First-principles data

clean (111) facet of Cu₂O, ordered monolayer of the thiol C11H25NS (R-SH → RS* + H*, R = 11-aminoundecyl, H* on a surface anion), molecular coverage 3.23 nm⁻², 1 per periodic cell
functional: optB88-vdW on rev-vdW-DF2 geometries
remark: not checked against measurements; a non-stoichiometric surface may be more stable; includes a rearrangement of the surface
per-molecule reaction energy ΔE_r (from the uncoated surface and gaseous reactant, ΔE_r < 0 favorable): -3.00 eV

bare Ru(0001) substrate, ordered monolayer of the alkyne C14H26 (R-C≡CH → RCC* + ½ H2, R = dodecyl), molecular coverage 3.97 nm⁻², 1 per periodic cell
functional: rev-vdW-DF2
remark: not checked against measurements
per-molecule reaction energy ΔE_r (from the uncoated surface and gaseous reactant, ΔE_r < 0 favorable): -3.54 eV
areal reaction energy ΔE/A (uncoated surface and gas as reference, ΔE < 0 favorable): -14.0 eV/nm²
work function of the unfunctionalized surface: 5.35 eV

clean (0001) facet of α-phase Al₂O₃, ordered monolayer of the thiol C11H24OS (R-SH → RS* + H*, R = 11-hydroxyundecyl, H* on a surface anion), molecular coverage 5.11 nm⁻², 1 per periodic cell
functional: BEEF-vdW on rev-vdW-DF2 geometries
remark: not checked against measurements
per-molecule reaction energy ΔE_r (from the uncoated surface and gaseous reactant, ΔE_r < 0 favorable): -1.88 eV

bare Cu(111) substrate, ordered monolayer of the carboxylic acid C12H25NO2 (R-COOH → RCOO* + ½ H2, R = 11-aminoundecyl), molecular coverage 3.64 nm⁻², 1 per periodic cell
functional: rev-vdW-DF2
remark: not checked against measurements
per-molecule reaction energy ΔE_r (from the uncoated surface and gaseous reactant, ΔE_r < 0 favorable): -1.54 eV
areal reaction energy ΔE/A (uncoated surface and gas as reference, ΔE < 0 favorable): -5.6 eV/nm²
work function of the unfunctionalized surface: 5.07 eV

clean monoclinic HfO₂(001), ordered monolayer of the carboxylic acid C3H6O2 (R-COOH → RCOO* + H*, R = ethyl, H* on a surface anion), molecular coverage 3.79 nm⁻², 1 per periodic cell
functional: optB88-vdW on rev-vdW-DF2 geometries
remark: not checked against measurements; includes a rearrangement of the surface
per-molecule reaction energy ΔE_r (from the uncoated surface and gaseous reactant, ΔE_r < 0 favorable): -2.64 eV

bare Mo(110) substrate, ordered monolayer of the carboxylic acid C12H24O2 (R-COOH → RCOO* + ½ H2, R = undecyl), molecular coverage 4.77 nm⁻², 1 per periodic cell
functional: BEEF-vdW on rev-vdW-DF2 geometries
remark: not checked against measurements; a carboxylate has bent over, and binds through its carbon too
per-molecule reaction energy ΔE_r (from the uncoated surface and gaseous reactant, ΔE_r < 0 favorable): -2.38 eV